DFT results

PET-OMat-S (machine-learned potential) run on AlCuMoNi (P4mm, no. 99), +2% biaxial (100) strain at constant perpendicular cell length finished: E_strained − E_unstrained = 11.37 meV per atom, half-trace of the in-plane stress tensor (compression negative) = 6.688 GPa
MACE-MPA-0 (machine-learned potential) run on Al₃AsIn₂P₄ (R3m, no. 160), biaxial ε_∥ = -1.6%, (0001) plane finished: E_strained − E_unstrained = 6.324 meV per atom, half-trace of the in-plane stress tensor (compression negative) = -2.753 GPa
bond-order (force field) run on ZnTe (F-43m), +1.12% shear strain between [110] and [001] finished: E_strained − E_unstrained = 0.284 meV per atom, σ_shear = 0.296 GPa
MACE-MPA-0+D3(BJ) (machine-learned potential) run on Cd2Sn2PSb3 (C2), +2.4% biaxial strain in the (001) plane finished: E_strained − E_unstrained = 4.469 meV per atom, half-trace of the in-plane stress tensor (compression negative) = 0.925 GPa
PET-MAD-S 1.6+D3(BJ) (machine-learned potential) run on 21R-silicon carbide, sheared by +4.5% between the [1-100] and [11-20] axes finished: E_strained − E_unstrained = 11.18 meV per atom, σ_shear = 7.887 GPa
CHGNet 0.3.0 (machine-learned potential) run on CsI₆MnSc (P312, no. 149), +3% biaxial (0001) strain at constant perpendicular cell length finished: E_strained − E_unstrained = 5.958 meV per atom, half-trace of the in-plane stress tensor (compression negative) = 0.598 GPa
PET-OMat-S (machine-learned potential) run on L12 NbRu3 (Pm-3m), -2.4% uniaxial strain along [110] finished: E_strained − E_unstrained = 9.067 meV per atom, uniaxial stress (+ tensile, − compressive) = -8.427 GPa
SevenNet-l3i5 (machine-learned potential) run on NO₂SrTa (Ima2, no. 46), biaxial ε_∥ = -4.5%, (001) plane finished: E_strained − E_unstrained = 62.28 meV per atom, half-trace of the in-plane stress tensor (compression negative) = -14.55 GPa
r2SCAN-L run on Hf₂N₄Zr₃ (P-3m1, no. 164), biaxial ε_∥ = +1.5%, (0001) plane finished: E_strained − E_unstrained = 7.211 meV per atom, half-trace of the in-plane stress tensor (compression negative) = 6.160 GPa
rev-vdW-DF2 run on selenium (C222₁, no. 20), +1% uniaxial deformation along [100], cell otherwise fixed finished: E_strained − E_unstrained = 0.325 meV per atom, uniaxial stress (+ tensile, − compressive) = 0.473 GPa
DFT (r2SCAN) run on AuBi₂CuTe₆ (Cm, no. 8), uniaxially strained by +1.6% along [001] finished: E_strained − E_unstrained = 1.309 meV per atom, uniaxial stress (+ tensile, − compressive) = 0.759 GPa
CHGNet 0.3.0 (machine-learned potential) run on Au₂Ga₂In (P6₃/mmc, no. 194), uniaxially strained by +1% along [0001] finished: E_strained − E_unstrained = 0.116 meV per atom, uniaxial stress (+ tensile, − compressive) = 0.124 GPa
r2SCAN+D3(BJ) run on HfS₈Se₂Sn₄ (C2/m, no. 12), +3% biaxial (001) strain at constant perpendicular cell length finished: E_strained − E_unstrained = 15.93 meV per atom, half-trace of the in-plane stress tensor (compression negative) = 3.461 GPa
DFT (r2SCAN) run on RhSnTe (P21/c), -3% biaxial strain in the (010) plane finished: E_strained − E_unstrained = 27.89 meV per atom, half-trace of the in-plane stress tensor (compression negative) = -6.797 GPa
PET-OMat-S (machine-learned potential) run on Ge₂InTe₃ (Immm, no. 71), biaxial ε_∥ = +1.5%, (001) plane finished: E_strained − E_unstrained = 3.395 meV per atom, half-trace of the in-plane stress tensor (compression negative) = 1.277 GPa
DFT (PBEsol) run on Cs₂Cu₂Te₄Zr (C222, no. 21), biaxial ε_∥ = -2.25%, (001) plane finished: E_strained − E_unstrained = 6.313 meV per atom, half-trace of the in-plane stress tensor (compression negative) = -1.327 GPa
PET-OMat-S (machine-learned potential) run on Al₅InP₃Sb₃ (P3m1, no. 156), biaxial ε_∥ = -1.6%, (0001) plane finished: E_strained − E_unstrained = 4.742 meV per atom, half-trace of the in-plane stress tensor (compression negative) = -1.800 GPa
EAM (force field) run on Co₅Ta₃ (Cmmm, no. 65), uniaxially strained by -1.2% along [010] (remark: doubtful: it relaxed to a cell whose proportions differ from the given one's by over 8%) finished: E_strained − E_unstrained = 0.540 meV per atom, uniaxial stress (+ tensile, − compressive) = -1.105 GPa
MACE-MPA-0 (machine-learned potential) run on Al₂As₇Ga₅InSb (Pm, no. 6), uniaxially strained by +0.5% along [001] finished: E_strained − E_unstrained = 0.182 meV per atom, uniaxial stress (+ tensile, − compressive) = 0.465 GPa
SevenNet-0 (machine-learned potential) run on Fe₆GeMn (P-6m2, no. 187), uniaxially strained by +3.6% along [11-20] finished: E_strained − E_unstrained = -12.61 meV per atom, uniaxial stress (+ tensile, − compressive) = 0.890 GPa
DFT (r2SCAN) run on Ta4SnC2Se (P-6m2), +1.5% uniaxial strain along [1-100] (remark: doubtful) finished: E_strained − E_unstrained = 1.458 meV per atom
DFT (PBEsol) run on BaFe₄O₇ (P6₃/m, no. 176), uniaxially strained by +1.5% along [1-100] (remark: not the ground state; doubtful) finished: E_strained − E_unstrained = 1.009 meV per atom, uniaxial stress (+ tensile, − compressive) = 1.772 GPa
rev-vdW-DF2 run on cyanogen (Pbca, no. 61), biaxial ε_∥ = -2%, (001) plane finished: E_strained − E_unstrained = 0.984 meV per atom, half-trace of the in-plane stress tensor (compression negative) = -0.258 GPa
PET-OMat-S (machine-learned potential) run on F₅FeRb₂ (P4/mmm, no. 123), uniaxially strained by +1.5% along [001] finished: E_strained − E_unstrained = 1.052 meV per atom, uniaxial stress (+ tensile, − compressive) = 1.118 GPa